Calculations on Pb3Fe2(PO4)4 (space group P21/c) with r2SCAN+U yield a bulk elastic modulus of 82 GPa.
With DFT (r2SCAN), we obtain for YAu2Zn5 (space group Immm) a bulk elastic modulus of 98 GPa.
With DFT (r2SCAN), we obtain for the Ba-Rh-In-Sn compound BaRhIn3Sn (space group No. 51) a bulk elastic modulus of 48 GPa.
With DFT (r2SCAN), we obtain for AlIrO4 (space group I41md) a bulk elastic modulus of 251 GPa.